First-principles data

SOGGA gives the (100) surface of NpNi2Ge2 (I4/mmm) (8.0 Å film) (remark: not the ground state; doubtful: it includes the strain energy of another functional's geometry) a specific surface energy of 1.8 J/m^2. DFT (r2SCAN) gives Si on the As site (site 3 of 6) in trigonal ordered Ga0.5Al1.5BAs3 (P3m1, no. 156) (site fraction 1/24) (remark: doubtful: the moment doesn't fit the electron count, so bands are partly filled on this k-mesh) a calculated energy of the lowest unoccupied state relative to the highest occupied state of 0.000 eV. DFT (PBEsol) predicts that the (110) surface of tetragonal RuRh4Al5 (P4/mmm, no. 123) (thickness t = 4.2 Å) has a calculated band gap of 0.0 eV. hybrid DFT (HSE06) gives the (11-20) surface of trigonal BaMgAu2Al2 (P-3m1, no. 164) (thickness t = 9.0 Å) a calculated band gap of 0.0 eV. HISS gives the (100) surface of orthorhombic ordered Hg0.4Zn0.6Se (Imm2, no. 44) (thickness t = 4.1 Å) a valence band maximum below the vacuum level of 6.5 eV. PET-MAD-S 1.6 (machine-learned potential) predicts that orthorhombic Ti2IrRh (Cmcm, no. 63) has a Hill shear modulus of 68.90 GPa, a Young's modulus (Voigt–Reuss–Hill average) of 181.8 GPa, a Hill-averaged Poisson ratio of 0.319, a polycrystalline longitudinal sound velocity of 4.953 km s⁻¹, a polycrystalline shear wave velocity of 2.554 km s⁻¹ and a Debye temperature ΘD from the average sound velocity of 342.5 K. DFT (r2SCAN) predicts that the (010) surface of InGa2P2Sb (Cm) (8.2 Å film) has a specific surface energy of 0.6 J/m^2. DFT (PBEsol) gives tetragonal ordered GaP0.75Sb0.25 (I-42m, no. 121) a lattice parameter a of 5.606 angstrom, a c-axis length of 11.18 angstrom, a crystallographic density Dx of 4.667 g/cm³, an average nearest-neighbour interatomic distance of 2.391 angstrom and a min. internuclear distance of 2.354 angstrom. DFT (r2SCAN) gives the (010) surface of orthorhombic HfNb11 (Cmmm, no. 65) (thickness t = 7.0 Å) a DOS within ~0.2 eV of EF of 1.297 states/eV per atom. DFT (r2SCAN) gives neutral antisite Al on the Mg sublattice (site 2 of 7) in orthorhombic Mg14AlSn (Amm2, no. 38) (calculated in a cell of 32 atoms) (remark: doubtful) a DOS within ~0.4 eV of EF of 0.378 states/eV per atom. r2SCAN+D3(BJ) predicts that P on the Se site in rhombohedral ordered Sb2Se0.5Te2.5 (R3m, no. 160) (site fraction 1/4) has a lattice parameter a of 4.209 angstrom, a c-axis length of 60.84 angstrom, a mean dopant-site bond length (CN = 3) of 2.669 angstrom and a ΔV_atom/V_atom of -1.731 %. DFT (r2SCAN) gives the (110) surface of tetragonal MnFe2PtNi2 (P4mm, no. 99) (thickness t = 5.6 Å) (remark: not the ground state) an electron work function of 4.7 eV.